Simulation summary

Calculations on Fe$_{5}$Ga [C2/m] (+2.4% [010] uniaxial strain) with DFT-LDA yield a magnetic moment per atom of 1.89 μB/atom.
With r²SCAN+SOC, we obtain for MnRuPdAl [F-43m] (on the lattice of MnRuNiAl) a magnetic moment per atom of 1.02 μB/atom.
Calculations on theta-manganese mononitride (+3% [110] uniaxial strain) with r²SCAN+rVV10 yield a magnetic moment per atom of 0.00 μB/atom.
Calculations on Sc$_{3}$VO$_{4}$Br$_{4}$ [Fmm2] with HISS yield a magnetic moment per atom of 0.17 μB/atom.
Calculations on VFeRhPt [Pmmm] (+1% [001] uniaxial strain) with TM (remark: doubtful) yield a magnetic moment per atom of 0.44 μB/atom.
Calculations on Ni$_{5}$Si [Cmmm] with BLYP yield a magnetic moment per atom of 0.10 μB/atom.
With DFT-LDA, we obtain for MnRuAuAl [F$\bar{4}$3m] a magnetic moment per atom of 1.01 μB/atom.
With r2SCAN meta-GGA, we obtain for KTiF$_{2}$BrCl [I4/mmm] a magnetic moment per atom of 0.17 μB/atom.